Calculated properties

[PW91] Nb2S5 (I4/mmm), at 7.5 GPa: electronic DOS in a window of about ±0.2 eV centered on the Fermi energy = 0.376 states/eV per atom
[rev-vdW-DF2] Ge₂SbTe₅V (P3m1, trigonal), +0.5% uniaxial strain parallel to [112̄0]: unit-cell parameter a = 4.161 Å, unit cell dimension c = 16.64 Å, mass density = 6.342 g/cm³, mean nearest-neighbour distance = 2.873 Å, minimum first-shell coordination distance d_min of Ge = 2.882 Å, maximum first-shell bond length around germanium = 3.096 Å